Computed values

With r²SCAN with semicore states, we obtain for an In atom (bonded to 5 O at 2.01 to 2.28 Å) in a-InGaZnO4 (low density, 5.53 g/cc) (quenched, defect-free, sample ID 4) (remark: such values missed their lab check, which had only other elements; a learned potential made the glass) a quadrupole coupling constant C_Q of ¹¹⁵In of 362 MHz.